First-principles data

DFT-PBE run on monoclinic Os2P2NCl(010) slab [Pc], 5.6 Å thick film finished: ionization energy = 4.7 eV
RPBE run on monoclinic WMo2Ni2(100) slab [C2/m], 15.9 Å thick film finished: density of states within about 0.2 eV of the Fermi level = 0.861 states/eV per atom
DFT-PBE run on matlockite-type BaFCl [P4/nmm], neutral Ba vacancy, 24-atom cell, from the pure elements finished: formation energy = 11.0 eV
AM05 run on rhombohedral Zr2BC [R-3m] finished: density of states within about 0.2 eV of the Fermi level = 0.415 states/eV per atom, mean Fermi velocity = 5.652 10⁵ m/s, shear modulus (Hill average) = 117.7 GPa, Young's modulus (Hill average) = 295.1 GPa, elastic constant C11 = 348.7 GPa, elastic constant C12 = 124.0 GPa
PBE+D3(BJ) run on monoclinic ZrSnS2Se2 [Pm], point defect As_Se (next to 2 Sn and 1 Zr), substitution level 1/8 (remark: doubtful) finished: net spin moment of the cell = 0.184 μB, largest spin moment on one atom = 0.043 μB
DFT-PBEsol run on cubic AlN [F-43m] finished: lattice constant a = 4.376 Å, density = 3.248 g/cm³, mean distance to the nearest neighbour = 1.895 Å, mean distance from Al to its 4 nearest neighbours = 1.895 Å; vs measured: a = 4.37 Å (zincblende); AlN (2H, P63mc): density 3.26 g/cm³
DFT-PBE run on cinnabar HgTe(10-10) slab, 11.0 Å thick film finished: mean distance to the nearest neighbour = 2.753 Å, distance between the film's outermost nuclei = 10.46 Å, shortest distance between two atoms = 2.721 Å
DFT-r2SCAN run on ZrSb, (001) slab, approximately 8 Å thick, with As on the outermost Sb sites finished: work function = 3.7 eV
PBE+D3 run on rhombohedral ZnAl(11-20) slab [R-3m], 8.6 Å thick film (remark: doubtful: the k-mesh, or the interpolation on it, may be too coarse) finished: density of states within about 0.2 eV of the Fermi level = 0.340 states/eV per atom
PBEsol0 run on orthorhombic HfZr2TiO8 [Pmm2] finished: calculated band gap = 4.5 eV
DFT-PBEsol run on tetragonal HfSnO4 [P-421m], point defect In_Hf, substitution level 1/4 (remark: doubtful) finished: substitution energy = 7.5 eV
r²SCAN+D3(BJ) run on hexagonal BiTeI [P63mc], 2D sheet, 4 ML finished: cleavage energy = 0.3 J/m²
HSE06@PBE run on monoclinic ZrSeS2 [Pm] finished: calculated smallest direct gap = 1.862 eV
DFT-PBEsol run on trigonal ScIrAs [P31m] finished: lattice constant a = 6.476 Å, lattice constant c = 3.993 Å
DFT-r2SCAN run on tetragonal Si2CGe [I-42d] finished: lattice constant a = 4.971 Å, lattice constant c = 9.643 Å, density = 3.925 g/cm³, mean distance to the nearest neighbour = 2.049 Å, shortest distance between two atoms = 1.949 Å
rev-vdW-DF2 run on orthorhombic PbSnNF [Pmm2], 2D sheet, 3 ML finished: mean distance to the nearest neighbour = 2.275 Å, height between the outermost atoms = 12.74 Å, mean spacing of the layers = 5.083 Å